formula & symmetry & theory & result \\
\hline
orthorhombic SiNCl & Pca21 & the Bethe-Salpeter equation (on r2SCAN's bands) & lowest singlet exciton binding energy from the Bethe–Salpeter equation 1.161 eV; exciton singlet–triplet splitting 299.5 meV \\
orthorhombic KLuZnS3 & Cmcm & the Bethe-Salpeter equation (on r2SCAN's bands) & lowest singlet exciton binding energy from the Bethe–Salpeter equation 0.459 eV; energy of the first bright exciton relative to the lowest singlet exciton 0.000 meV; splitting between the lowest singlet and the first non-dark singlet 0.000 meV; total oscillator strength per unit volume of the lowest-energy bright exciton 0.59 per nm³; lowest bright exciton oscillator strength for optimally polarised light 1.8 per nm³; exciton singlet–triplet splitting 75.7 meV \\
KBa2NH2 & P-3m1 & the Bethe-Salpeter equation (on r2SCAN's bands) & lowest singlet exciton binding energy from the Bethe–Salpeter equation 0.572 eV; energy of the first bright exciton relative to the lowest singlet exciton 201 meV; total oscillator strength per unit volume of the lowest-energy bright exciton 0.19 per nm³; exciton singlet–triplet splitting 86.9 meV \\
rhombohedral MgGaBr3 & R-3 & the Bethe-Salpeter equation (on r2SCAN's bands) & lowest singlet exciton binding energy from the Bethe–Salpeter equation 0.631 eV; energy of the first bright exciton relative to the lowest singlet exciton 0.000 meV; splitting between the lowest singlet and the first non-dark singlet 0.000 meV; total oscillator strength per unit volume of the lowest-energy bright exciton 4.16 per nm³; lowest bright exciton oscillator strength for optimally polarised light 6.2 per nm³; exciton singlet–triplet splitting 711.9 meV \\
AlSnO(BO3) & Pnma & the Bethe-Salpeter equation (on r2SCAN's bands) & lowest singlet exciton binding energy from the Bethe–Salpeter equation 0.588 eV; energy of the first bright exciton relative to the lowest singlet exciton 48 meV; splitting between the lowest singlet and the first non-dark singlet 48 meV; total oscillator strength per unit volume of the lowest-energy bright exciton 4.85 per nm³; lowest bright exciton oscillator strength for optimally polarised light 14.5 per nm³; exciton singlet–triplet splitting 485.9 meV \\
tetragonal K2PdH4 & I4/mmm & the Bethe-Salpeter equation (on r2SCAN's bands) & lowest singlet exciton binding energy from the Bethe–Salpeter equation 1.647 eV; energy of the first bright exciton relative to the lowest singlet exciton 467 meV; splitting between the lowest singlet and the first non-dark singlet 467 meV; total oscillator strength per unit volume of the lowest-energy bright exciton 1.86 per nm³; lowest bright exciton oscillator strength for optimally polarised light 5.6 per nm³; exciton singlet–triplet splitting 427.6 meV \\
tetragonal CsInBr2 & P4/mmm & the Bethe-Salpeter equation (on r2SCAN's bands) & lowest singlet exciton binding energy from the Bethe–Salpeter equation 0.139 eV; energy of the first bright exciton relative to the lowest singlet exciton 0.000 meV; splitting between the lowest singlet and the first non-dark singlet 0.000 meV; total oscillator strength per unit volume of the lowest-energy bright exciton 0.20 per nm³; lowest bright exciton oscillator strength for optimally polarised light 0.6 per nm³ \\
monoclinic K3RhCl6 & P21/c & the Bethe-Salpeter equation (on r2SCAN's bands) & lowest singlet exciton binding energy from the Bethe–Salpeter equation 2.665 eV; splitting between the lowest singlet and the first non-dark singlet 2019 meV; exciton singlet–triplet splitting 427.4 meV \\
Li2BrCl & R-3m & the Bethe-Salpeter equation (on r2SCAN's bands) & lowest singlet exciton binding energy from the Bethe–Salpeter equation 0.547 eV; energy of the first bright exciton relative to the lowest singlet exciton 0.000 meV; total oscillator strength per unit volume of the lowest-energy bright exciton 3.91 per nm³ \\
monoclinic Hg5Cl4 & C2/m & the Bethe-Salpeter equation (on r2SCAN's bands) & lowest singlet exciton binding energy from the Bethe–Salpeter equation 0.349 eV; energy of the first bright exciton relative to the lowest singlet exciton 0.000 meV; splitting between the lowest singlet and the first non-dark singlet 0.000 meV \\
trigonal CdIn2Cl6 & P312 & the Bethe-Salpeter equation (on r2SCAN's bands) & lowest singlet exciton binding energy from the Bethe–Salpeter equation 0.529 eV; energy of the first bright exciton relative to the lowest singlet exciton 0.000 meV; total oscillator strength per unit volume of the lowest-energy bright exciton 0.69 per nm³; exciton singlet–triplet splitting 231.3 meV \\
monoclinic ScGaCl4 & P2/c & the Bethe-Salpeter equation (on r2SCAN's bands) & lowest singlet exciton binding energy from the Bethe–Salpeter equation 0.780 eV; energy of the first bright exciton relative to the lowest singlet exciton 0.000 meV; total oscillator strength per unit volume of the lowest-energy bright exciton 0.61 per nm³; exciton singlet–triplet splitting 99.4 meV \\